Simulation summary

Ni12Sn3Sb [P4/mmm] by r2SCAN meta-GGA => L* (CIELAB colour) 83, a* value 0.00, yellowness (b*) 13, chroma in the CIE L*a*b* colour space 13
Ba2Pt3AgZn4 [P-4m2] by r2SCAN meta-GGA => L* (CIELAB colour) 78, a* value 3, yellowness (b*) 4, chroma in the CIE L*a*b* colour space 4
LiRh3Si2 [P-3m1] by r2SCAN meta-GGA => L* (CIELAB colour) 72, a* value 0.00, yellowness (b*) 0.00, chroma in the CIE L*a*b* colour space 0.00
ordered Hf0.2Zr0.8Ru [P4/mmm] by r2SCAN meta-GGA => L* (CIELAB colour) 76, a* value 2, yellowness (b*) 2, chroma in the CIE L*a*b* colour space 3
BaPdGaAl [R3m] by r2SCAN meta-GGA => L* (CIELAB colour) 74, a* value -3, yellowness (b*) 17, chroma in the CIE L*a*b* colour space 18
Nb2V3Mo6 [C2/m] by r2SCAN meta-GGA => L* (CIELAB colour) 82, a* value -1, yellowness (b*) 3, chroma in the CIE L*a*b* colour space 3
CeMgTl [P-62m] by r2SCAN meta-GGA => L* (CIELAB colour) 81, a* value -1, yellowness (b*) 4, chroma in the CIE L*a*b* colour space 4
ZrPd8In2 [C2/m] by r2SCAN meta-GGA => L* (CIELAB colour) 79, a* value 1, yellowness (b*) -1, chroma in the CIE L*a*b* colour space 2
CaLa2Mg5 [I4/mmm] by r2SCAN meta-GGA => L* (CIELAB colour) 84, a* value -2, yellowness (b*) 6, chroma in the CIE L*a*b* colour space 6
PtTi4S8 [C2/m] by r2SCAN meta-GGA => L* (CIELAB colour) 66, a* value 6, yellowness (b*) 3, chroma in the CIE L*a*b* colour space 7
Ba2PtAgN [P4/mmm] by r2SCAN+rVV10 => L* (CIELAB colour) 66, a* value 6, yellowness (b*) -8, chroma in the CIE L*a*b* colour space 10
Y2ZrInN [P4/mmm] by r2SCAN meta-GGA => L* (CIELAB colour) 77, a* value -2, yellowness (b*) -1, chroma in the CIE L*a*b* colour space 2